Task: estimate the r2SCAN+rVV10 result for Rb2Pt(CN)4 (space group Imma).
Answer: net moment 0.00 μB per atom

Q: What does r2SCAN meta-GGA give for GaSiO3 (space group P-31m)?
A: The density is 4.22 g/cm³, the energy above competing phases is 234 meV/atom and the cohesive energy is 5.49 eV/atom.

Task: estimate the HSE06 hybrid DFT result for triclinic RuP3 (space group P-1).
Answer: volume 15.0 Å³ per atom

Task: estimate the r2SCAN+rVV10 result for a (10-17) slab of rhombohedral PbCdTe2 (space group R-3m).
Answer: surface energy 0.43 J/m²

Q: What does r2SCAN+rVV10 give for LiScSi2O6 pyroxene (space group C2/c)?
A: The net moment is 0.00 μB per atom.

Task: estimate the r2SCAN+rVV10 result for tetragonal silver tungsten sulfide (space group I-42m).
Answer: energy of a vacancy of S in a face 2.37 eV

Q: What does r2SCAN+rVV10 give for a neutral Se vacancy in In2BiSe (space group I41/amd)?
A: The change of the net moment by a vacancy is 0.00 μB.

Q: What does r2SCAN meta-GGA give for tetragonal Ti3Tc2Tl (space group P4/mmm)?
A: The density is 9.18 g/cm³, the energy above competing phases is -21 meV/atom, the cohesive energy is 5.18 eV/atom and the states at Fermi level is 0.56 per eV per atom.

Task: estimate the r2SCAN+U result for triclinic CoCr8Hf7F48 (space group P-1).
Answer: volume 15.0 Å³ per atom

Task: estimate the r2SCAN+rVV10 result for ThNI (space group P4/nmm).
Answer: net moment 0.00 μB per atom

Task: estimate the r2SCAN meta-GGA result for orthorhombic Cr3B4 (space group Immm).
Answer: net moment 0.00 μB per atom

Task: estimate the optB86b-vdW result for trigonal Sb4SiTe7 (space group P-3m1).
Answer: net moment 0.00 μB per atom